Simulation summary

| Compound | Space group | Case | Theory | Remark | Result |
|---|---|---|---|---|---|
| alpha-aluminum oxide | R-3c | Rh incorporated on the Al sublattice (Rh(Al)), charge +1, spin 1/2, about C1 symmetry, nucleus: O with 3 Al at 1.86 to 2.00 Å and 1 Rh at 1.95 Å, 1.95 Å from the atom with the most spin | DD-PBE0 on HSE06 geometries | - | isotropic ¹⁷O hyperfine coupling a -5.99 MHz; axial ¹⁷O hyperfine coupling b (A∥ = a + 2b) -8.70 MHz; quadrupole coupling eQVzz/h of ¹⁷O -5.10 MHz; net spin on the atom (in its Voronoi cell) 0.039 electrons |
| monoclinic hafnia | - | S–Sc complex (S(O)–Sc(Hf)), charge 0, spin 1/2, on the O site with 3 Hf at a mean 2.08 Å, about C1 symmetry, nucleus: O with 2 Hf at 2.04 to 2.07 Å and 1 Sc at 2.25 Å, 2.35 Å from the atom with the most spin | HSE | this charge is never the stable one | isotropic ¹⁷O hyperfine coupling a -57.7 MHz; axial ¹⁷O hyperfine coupling b (A∥ = a + 2b) -46.3 MHz; quadrupole coupling eQVzz/h of ¹⁷O -3.56 MHz; field-gradient asymmetry η 0.45; net spin on the atom (in its Voronoi cell) 0.278 electrons; net s spin on the atom (in its PAW sphere) 0.009 electrons |